DFT results

Crystal  Space group  Case  Method  Result
TaPdGe2  No. 129  -  PET-OMat-S (machine-learned potential)  G_VRH 30.18 GPa; Hill-averaged Young's modulus 84.74 GPa; elastic constant C11 180.8 GPa; elastic constant C12 177.7 GPa; elastic constant C13 112.4 GPa; elastic constant C33 176.3 GPa
TiRuTe  No. 216  on the lattice of ZrRuTe  GW (G₀W₀@PBEsol)  calculated band gap 0.52 eV